Computed values

Compound & Space group & Case & Functional & Remark & Result \\
\hline
RbCsAu4As2 & F222 & - & revPBE0 & doubtful & refractive index at 589 nm 3.445 \\
Ta2NbMoB4 & Amm2 & neutral hydrogen interstitial defect, 24-atom cell & r2SCAN & - & refractive index at 589 nm 2.982; refractive index at 193 nm 2.160 \\
Sc2MnMoO6 & R3 & - & PBEsol & doubtful & refractive index at 589 nm 1.349; refractive index at 193 nm 2.373 \\
Ru3Pt5Al8 & Pm-3m & - & r2SCAN & doubtful: two programs disagree under PBEsol & refractive index at 589 nm 2.571; refractive index at 193 nm 2.457 \\
Se2O & C2 & - & r2SCAN+rVV10 & doubtful & refractive index at 589 nm 4.128 \\
PdAuCu2Sn2 & Imma & - & r2SCAN & - & refractive index at 589 nm 1.758; extinction coefficient at 193 nm 1.806 \\
Ta7Ag & Im-3m & - & PBEsol & doubtful: two programs disagree under PBEsol & refractive index at 589 nm 2.646; extinction coefficient at 589 nm 4.050; extinction coefficient at 193 nm 2.722 \\
In2AlAsSb2 & P1 & - & TASK & doubtful & refractive index at 589 nm 3.710 \\